Task: estimate the r2SCAN result for a free-standing 0.84 nm diameter [001] nanowire of ZrSi2 [Cmcm] (12 atoms per repeat, as Zr4Si8, 300 K, current along the wire) (remark: not checked against measurements; magnetic here, unlike the bulk, perhaps spuriously; another spin state competes).
Answer: Sharvin conductance 2.14 G₀, area-specific ballistic conductance G_bal/A 0.303 ×10¹⁵ S/m², specific ballistic conductance (G/A) divided by its bulk value 0.808, ratio of electrical conductivity to that of the bulk for a common constant relaxation time 0.400 and relative contribution of the majority spin channel to the total ballistic conductance 74 %

Task: estimate the r2SCAN result for an unsupported Ø 0.63 nm nanowire with [111] axial orientation, made of Nb3Al intermetallic [No. 223] (longitudinal transport at 300 K, one 16-atom Al4Nb12 unit per period) (remark: not checked against measurements; partly reconstructed from the ideal cut; magnetic here, unlike the bulk, perhaps spuriously; functionals differ widely on its moments; its moments gain little, and may vanish with more k-points).
Answer: ballistic-limit conductance (chemical potential shift Δμ = -0.2 eV) 1.65 G₀, ballistic-limit conductance (chemical potential shift Δμ = -0.1 eV) 0.780 G₀, ballistic-limit conductance (chemical potential shift Δμ = +0.1 eV) 0.685 G₀ and ballistic-limit conductance (chemical potential shift Δμ = +0.2 eV) 0.906 G₀

Task: estimate the RPBE on rescaled r2SCAN geometries result for an unsupported Ø 0.76 nm nanowire with [2-1-10] axial orientation, made of Pt2Al3 intermetallic [No. 164] (longitudinal transport at 300 K, one 12-atom Al7Pt5 unit per period) (remark: not checked against measurements).
Answer: ballistic-limit conductance (chemical potential shift Δμ = -0.2 eV) 2.92 G₀, ballistic-limit conductance (chemical potential shift Δμ = -0.1 eV) 2.26 G₀, ballistic-limit conductance (chemical potential shift Δμ = +0.1 eV) 4.80 G₀ and ballistic-limit conductance (chemical potential shift Δμ = +0.2 eV) 4.42 G₀